With r2SCAN, we obtain for the •C≡Si3 defect near the SiO2/4H-SiC(11-20) interface (0.9 Å into the 4H-SiC from interface 1, Fermi level at the VBM of 4H-SiC, against H2 molecules) (remark: one site in one model; not checked against measurements) a ΔE_f (q = 0) from the H-terminated site of 2.08 eV and a ΔE_f (q = -1) from the H-terminated site of 3.57 eV.

With rev-vdW-DF2//r2SCAN+rVV10, we obtain for the reaction [C6H5N]H* + Hf(NEtMe)4 → [C6H5N]Hf(NEtMe)3* + HNEtMe (Hf(NEtMe)4 = tetrakis(ethylmethylamido)hafnium) at a full inhibitor layer of aniline (bound by aniline + OH* → C6H6N* + H2O; 4.2 per nm²), less one molecule per cell, on a-HfO2 slab with 6.7 surface OH per nm² (1.19 nm² of surface per supercell) (remark: not checked against measurements; crowded by its periodic images; one patch of a glass that a learned potential made) an activation barrier from the adsorbed state of 1.07 eV.

Calculations on O interstitial in an amorphous In-Zn mixed oxide (In:Zn = 5:1 by moles of metal) (where, in charge state 0, a peroxide bond joins an O lying 2.26 and 2.33 Å from two In atoms to an O lying 2.06 Å from Zn and 2.29 and 2.36 Å from two In atoms) with r2SCAN (remark: a learned potential made the glass; not checked against measurements, and a related check on crystals missed; the RPA puts such levels lower in energy; one site in one model) yield a (0/2-) defect level below the bottom of the conduction band of 0.24 eV.

With ωB97M-V//ωB97X-D3(BJ), we obtain for the gas-phase dissociative ionization e⁻ + Sn(nBu)Cl3 → Sn(nBu)Cl2⁺ + Cl + 2 e⁻ (remark: not checked against measurements) a thermodynamic threshold (T = 0 K) of 11.07 eV.

With LAK on r2SCAN geometries, we obtain for an O atom (bonded to 1 In, 1 Ga and 1 Zn; to 1 In, 1 Ga and 2 Zn without the defect; 2.84 Å from the defect) at an O vacancy (charge +2; the missing O was bonded to 1 Ga and 2 Zn; nearest metals Ga at 2.0 Å, Ga at 3.0 Å, Zn at 3.0 Å, Zn at 3.0 Å and Ga at 3.1 Å) in amorphous InGaZnO4 generated with a cooling rate of 270 K/ps (remark: such values missed their lab check; a learned potential made the glass; includes a lasting rearrangement of the glass) a ¹⁷O quadrupolar coupling constant C_Q of 4.38 MHz.

Calculations on nitrogen in an interstitial position in c-Si (spin-polarized, total moment 0 μB at charge state +1 and 1 μB at charge state 0) with r2SCAN yield a total mass-weighted distortion ΔQ (+1/0) of 1.84 amu^½ Å and a largest atomic displacement between the +1 and 0 charge states of 0.32 Å.

Calculations on the reaction Cu(acac)* → Cu(CH3C(O)CHC(CH2)O)* + H* on Al-terminated θ-CuAl2(001) (acac: acetylacetonate) with optB88-vdW//rev-vdW-DF2 (remark: the same calculation in rev-vdW-DF2 missed its lab check; the surface itself rearranges) yield an intrinsic activation energy of the surface step, from the adsorbed reactant of 1.51 eV.

Calculations on gaseous WF6(NH3) with PBE0-D3(BJ) yield a r_min(W–F), centre to ligand of 1.849 Å, a longest center-to-ligand W-F distance of 1.868 Å, a coordination bond length W-N, central atom to ligand of 2.268 Å, an IAO partial charge of the central W atom of 2.44 e and a net Bader charge on the W center of 3.49 e.

Calculations on a Si atom (in HI2Si; bonded to H and 2 I, and to O of the surface) of reacted SiH2I2 (split into HI2Si (on O) and H (on Si)) on dried amorphous SiO2, with strained, exposed Si and 1.4 free OH per nm² (coverage 0.69 per nm²) with r2SCAN+rVV10 (remark: one small patch, and a learned potential made the glass; the surface is metastable, as it has a lower form; other products may be lower) yield a Si-H bond distance of 1.47 Å, a shortest Si–I bond length of 2.42 Å, a distance from Si to its farthest bonded I neighbor of 2.45 Å, an interatomic distance of the Si-O bond (adsorbate to substrate) of 1.63 Å and a vertical distance above the highest heavy atom of the adsorbate-free surface of 0.6 Å.

With ωB97M-V//ωB97X-D3(BJ), we obtain for dissociative ionization of gaseous Mo(N2) by electron impact yielding Mo⁺ + N2 + 2 e⁻ (remark: not checked against measurements) a thermodynamic threshold (T = 0 K) of 6.90 eV.

Calculations on the reaction Co(acac)2* + H* → Co(acac)* + Hacac* on Co/Si-terminated CoSi(100) (Hacac: acetylacetone (enol), acac: acetylacetonate) with rev-vdW-DF2 (remark: this method missed its lab check; DFT didn't follow the whole path) yield an activation energy relative to the separately adsorbed reactants of 1.42 eV.

With r2SCAN+rVV10//rev-vdW-DF2, we obtain for SiH2SiH2(ads) → 2 SiH2(ads) on TaSi2(10-12) with Si termination (remark: not checked against measurements; an adsorbate has partly split) an energy change of the surface reaction, each species adsorbed on its own of -0.20 eV.

With TASK on r2SCAN+rVV10 geometries, we obtain for hexagonal 2H-MoS2 (P63/mmc) with Mo sites 2% occupied by Nb (3.7×10²⁰ dopants/cm³) (neutral dopants periodically arranged in the layered bulk, cell fixed to the undoped r2SCAN+rVV10 one, spin-orbit interaction omitted) (remark: the same calculation in HSE06 missed its lab check) a hole optical mass of 0.765 m0 and an unscreened plasma frequency of 0.816 eV.

Calculations on Ag on Ru's site at the intrinsic stacking fault on (111) in Ru in Fm-3m with PBEsol on rescaled r2SCAN geometries (VASP) (remark: not checked against measurements; the reference site may not be converged) yield a segregation energy at the site closest to the fault plane (negative = bound) of 0.585 eV and a minimum segregation energy among sites near the fault, negative if attractive of -0.081 eV.

Calculations on removal of the CH3NC(CH3)NCH2 ligand from adsorbed Ni(CH3NC(CH3)NCH2) on Ni(111) to form Ni* + CH3NC(CH3)NCH2* with rev-vdW-DF2 yield a Ni–N distance in the transition state, breaking bond of 2.63 Å, a ν‡ (magnitude of the imaginary frequency, fixed slab) of 65 cm-1, a net Bader charge of the adsorbate at the transition state of -0.47 e and an E_ZPE(TS) − E_ZPE(IS) of 0.02 eV.

With scalar-relativistic LDA, we obtain for an isolated system of one neutral nitrogen atom and one neutral chromium atom (head-on impact, CM-frame energies, lowest electronic state obtained) (remark: not checked against measurements) an apsis of the collision at 1 eV of 1.153 Å, an apsis of the collision at 3 eV of 1.117 Å, an apsis of the collision at 10 eV of 1.026 Å, an apsis of the collision at 30 eV of 0.888 Å, an apsis of the collision at 100 eV of 0.708 Å and an apsis of the collision at 300 eV of 0.537 Å.

Calculations on Ru on an Al site at the Σ9 (221)[1-10] symmetric tilt grain boundary of CsCl-structured RuAl (one antisite per 0.80 nm² of boundary area) with r2SCAN (remark: not checked against measurements) yield a minimum segregation energy over all sites, relative to a substitutional site in bulk RuAl (negative if bound) of -0.22 eV.

Calculations on the band of the bend of GeH bonded to Ge and two Si (2 modes per cell) at the reacting site before the step Si-H* + HfCl4 → Si-HfCl3* + HCl on Si0.5Ge0.5(100)-(2×1), with one H on each dimer atom (1.2 nm² cell) with r2SCAN+rVV10 (remark: one random arrangement of the alloy) yield a minimum harmonic wavenumber among the band's modes of 555 cm-1 and a highest harmonic frequency in the band of 567 cm-1.

With HSE06, we obtain for B-doped wurtzite AlN with B on 20.8% of cation sites (cell and ions relaxed to zero stress, single Al38B10N48 SQS cell) a static k value perpendicular to the c-axis at fixed strain of 8.57 and a low-frequency dielectric constant for E ∥ c, clamped cell of 10.17.

Calculations on the gas-phase dissociative electron attachment e⁻ + Zr(OH)4 → Zr(OH)3⁻ + OH with B2GP-PLYP-D3(BJ)//ωB97X-D3(BJ) (remark: not checked against measurements) yield a thermodynamic threshold (T = 0 K) of 5.12 eV.

With r2SCAN + T-matrix and Boltzmann transport, we obtain for interstitial Ni in wurtzite AlN in P63mc (neutral, 1e20 defects/cm³, averaged over directions) (remark: this method missed its lab check) a κ_lat(200 K) of 222 W/(m·K), a κ_lat(400 K) of 118 W/(m·K) and a κ_lat(600 K) of 83.1 W/(m·K).

Calculations on hydrogen in an interstitial position neighboring carbon substituting for silicon in beta-Si3N4 (most stable configuration of each charge state) with HSE06 (remark: not checked against measurements) yield a relaxation volume at charge -3, Fermi level at the top of the valence band of 5.3 Å^3, a relaxation volume for q = -3, E_F at the CBM of -1.4 Å^3, a rate of change of the formation energy with equibiaxial tensile strain in (001), charge -3, Fermi level at the top of the valence band of -127 meV/%, a rate of change of the formation energy with uniaxial-stress tensile strain along [100], q = -3, Fermi energy at the valence band edge, lowest value over orientations of -126 meV/% and a formation energy change per unit tensile strain under [100] uniaxial stress, highest value over orientations, q = -3, E_F at the valence band maximum of 125 meV/%.

With r2SCAN+rVV10, we obtain for a hexagonal wurtzite Al0.67Sc0.33N(0001) slab between the Al-terminated (001) surfaces of two RuAl electrodes shorted together (t = 8 cation layers, ordered zigzag chains of minority cations, RuAl (CsCl type) strained to film, monodomain, abrupt interfaces) (remark: not checked against measurements) a mean out-of-plane polar cation–anion off-centring in the bulk material of 0.50 Å.

Calculations on CF2O* on Co(0001) with detailed balance with unit sticking on r2SCAN+rVV10//rev-vdW-DF2 (remark: the same calculation in rev-vdW-DF2 missed its lab check on binding energies) yield a log₁₀ of the desorption rate coefficient in s⁻¹ at 200 °C of 10.8, a log₁₀ of the desorption rate coefficient in s⁻¹ at 300 °C of 11.8 and a log₁₀ of the desorption rate coefficient in s⁻¹ at 400 °C of 12.5.

With r2SCAN+rVV10//rev-vdW-DF2, we obtain for the reaction RhH(PF3)3* → RhH(PF3)2* + PF3* on Si-terminated MnP-type RhSi(011) (axes b < a < c) (remark: the same calculation in rev-vdW-DF2 missed its lab check) an intrinsic activation energy of the surface step, from the adsorbed reactant of 0.37 eV.

With HSE06 on r2SCAN+rVV10 geometries, we obtain for polar o-HfO2 with 6.25% of the cations replaced by Al and 1.56% of the O sites left vacant as compensation ((111) film, +1% biaxial strain, one Hf30Al2O63 SQS, lowest-barrier unconstrained switching path found, 32 f.u.) a computed energy gap (at the transition state) of 5.69 eV.

Calculations on the gas-phase dissociative ionization e⁻ + OsCp → Os⁺ + Cp + 2 e⁻ with CCSD(T)//ωB97X-D3(BJ) (remark: not checked against measurements; a large triples correction; a structure keeps a stray imaginary mode) yield a thermodynamic threshold (T = 0 K) of 11.75 eV.

Calculations on the etch step *PtF4 + *F → PtF5(g) (the Pt is an adatom, and takes F from the terrace) on Pt(111) with 3.7 F per nm² on its terrace (1.07 nm² cell) with r2SCAN+rVV10 (remark: not checked against measurements; its electronic state is in doubt) yield a ΔE_r to the lowest-energy adsorbed product found of 0.64 eV.

Calculations on chromium substituting for aluminum in ordered In0.75Al0.25As in P-43m, no. 215 (ordered phase of the alloy) with r2SCAN+rVV10 with HSE06 band edges (remark: spin-orbit coupling matters here, and is left out; less sure for a partly filled d or f shell; this method missed its lab check) yield a (+/0) defect level above the top of the valence band of 0.42 eV, a (+/0) defect level below the bottom of the conduction band of 0.62 eV, a (0/-) defect level above the top of the valence band of 0.90 eV and a (0/-) defect level below the bottom of the conduction band of 0.14 eV.

With PBE0-D3(BJ)/SMD//B3LYP-D4, we obtain for the reaction GeH(GeH3)(OH)-GeH3 + HF2⁻ (Ge-Ge cleavage, aqueous, Ge cluster model) (3 more waters included explicitly, 1 mol dm⁻³ etchant, proceeds directly with no adduct) (remark: this method missed its lab check; the change with temperature is unreliable; ωB97M-V's barriers for Ge and SiGe are far above those from measured etch rates) a log10 of the Eyring rate constant per bond (s⁻¹) at 80 °C and 1 M etchant of -7.1.

Calculations on the (111) surface of Ni2Si in Pnma (outer planes as cut: Ni/Ni/Ni/Ni at depths of 0.0/0.2/0.3/0.5 Å, axes: 5.0 × 3.7 × 7.0 Å) with rev-vdW-DF2 (remark: not checked against measurements) yield an E_surf (at mid-range chemical potentials) of 2.52 J/m2, an E_surf (Si-poor limit) of 2.38 J/m2 and an E_surf (Si-rich limit) of 2.66 J/m2.

Calculations on an O atom (neighbours Ga at 1.89 Å (which has 4 O), Ga at 1.91 Å (4 O), Zn at 2.11 Å (4 O), Zn at 2.20 Å (4 O)) in amorphous Ga-Zn-O with Ga:Zn = 2:1 (non-defective cell, melt-quench realization 2) with r2SCAN ΔSCF (remark: not checked against measurements; a learned potential made the glass) yield a ΔE_B(O 1s) with respect to the pristine-film O average of 0.54 eV.